Y2Pd2Pt4Si (space group C2/m)
functional: PET-MAD-S 1.6 (machine-learned potential)
shear modulus (Hill average): 46.25 GPa
Young's modulus (Hill average): 126.0 GPa
highest zone-centre vibration of the computed cell: 453.9 cm⁻¹
Poisson's ratio (Hill average): 0.362
longitudinal speed of sound in a polycrystal: 4.134 km/s
transverse speed of sound in a polycrystal: 1.922 km/s

tetragonal RuSn$_2$ (space group I4/mcm), point defect $\mathrm{Zn_{Sn}}$, 1-in-16 replacement
functional: r²SCAN
lattice constant a: 6.354 Å
lattice constant c: 5.783 Å
mean distance from the doped site to its 15 nearest neighbours: 3.224 Å
change in volume per atom: -0.616 %

TiCoGe (space group P31m), Pd substituting for Ge (next to 3 Co and 6 Ti), 1 in 9
functional: r2SCAN+rVV10
density of states within about 0.4 eV of the Fermi level: 0.528 states/eV per atom
spin polarisation near the Fermi level: 8.00 %
net spin moment of the cell: 8.826 μB
largest spin moment on one atom: 1.501 μB

monoclinic Se$_2$S (space group P2$_1$), point defect $\mathrm{V_{Se}}^{0}$ (site 2 of 2), supercell size: 48 atoms, chemical potential limit: S-rich
functional: rVV10
defect formation energy: 1.29 eV

tetragonal NbV$_3$Ir$_4$ (space group I4/mmm)
functional: PBEsol
energy of formation: -0.47 eV per atom

monoclinic LiSeAsS (space group Pm), point defect $\mathrm{As_{Se}}^{0}$, periodic cell with 48 atoms
functional: r²SCAN
mean outward shift of the defect site's first shell of neighbours: -0.059 Å
largest shift of a host atom: 0.128 Å

plattnerite (PbO$_2$), (110) face, slab thickness = 14.1 Å
functional: r²SCAN
surface energy: 0.81 J/m²

(101)-oriented tetragonal Co$_4$Pt$_5$Cu surface (space group P4/mmm), slab thickness = 10.6 Å
functional: HSE06
work function: 4.69 eV

tetragonal Pd$_5$Se$_8$ (space group I$\bar{4}$m2)
functional: N12
density of states within about 0.4 eV of the Fermi level: 0.490 states/eV per atom

ScAlO$_3$ perovskite, point defect $\mathrm{Pb_{Sc}}$, 1-in-8 replacement
functional: LDA
remark: doubtful: it includes the strain energy of another functional's geometry
substitution energy: 8.03 eV

(101)-oriented tetragonal Ba$_4$Sr$_4$Ca$_5$ surface (space group I4/m), slab thickness = 11.0 Å
functional: HSE06
density of states within about 0.2 eV of the Fermi level: 1.132 states/eV per atom

MnPt3 (space group P63/mmc), (0001) surface, 4.5 Å film
functional: GAM
density of states within about 0.2 eV of the Fermi level: 0.946 states/eV per atom
largest spin moment on one atom: 4.198 μB

Sc3InO (space group R-3m), S substituting for O, 1 in 7
functional: MACE-MPA-0 (machine-learned potential)
substitution energy: 3.16 eV

tetragonal ScPd$_2$Cu (space group I4/mmm)
functional: r²SCAN
volume: 15.2 Å³ per atom

orthorhombic InGa$_4$P$_3$As$_2$ (space group Imm2)
functional: PET-MAD-S 1.6 (machine-learned potential)
transverse speed of sound in a polycrystal: 2.957 km/s
elastic Debye temperature: 347.2 K

rhombohedral ordered Ga$_{0.5}$Al$_{0.5}$Bi (space group R3m), point defect $\mathrm{Sb_{Bi}}$ (next to 3 Al and 1 Ga), 1-in-14 replacement
functional: r²SCAN
substitution energy: -0.48 eV

tetragonal Y$_3$Ru$_2$In (space group P4/mmm)
functional: r²SCAN
density of states within about 0.4 eV of the Fermi level: 0.490 states/eV per atom

orthorhombic InSe (space group Pmmn), point defect $\mathrm{Pb_{In}}$ (6-fold site), 1-in-12 replacement
functional: r2SCAN+rVV10
density of states within about 0.4 eV of the Fermi level: 0.148 states/eV per atom

tetragonal Ti$_5$CuAl$_4$ (space group P4/mmm)
functional: PET-OMat-S (machine-learned potential)
bulk modulus: 111 GPa

Nb8Au (space group I4/mmm), (101) surface, 12.7 Å film
functional: r2SCAN+SOC
density of states within about 0.2 eV of the Fermi level: 0.962 states/eV per atom

(010)-oriented orthorhombic InGa$_4$PAs$_4$ surface (space group Imm2), slab thickness = 6.0 Å
functional: r²SCAN
mean distance to the nearest neighbour: 2.444 Å
distance between the film's outermost nuclei: 4.714 Å
shortest distance between two atoms: 2.359 Å

tetragonal Ba$_2$Ni$_3$PdP$_8$ (space group P$\bar{4}$m2)
functional: PBEsol
highest zone-centre vibration of the computed cell: 470.3 cm⁻¹

orthorhombic Ta$_2$RuCo$_5$ (space group Cmmm), point defect $\mathrm{Ag_{Ru}}$, 1-in-4 replacement
functional: MS-B86bl
density of states within about 0.4 eV of the Fermi level: 0.813 states/eV per atom

H4MnO2Cl2 (space group C2/m), neutral H vacancy, 36-atom cell
functional: LDA
remark: not the ground state
net spin moment of the cell: 19 μB
largest spin moment on one atom: 4.800 μB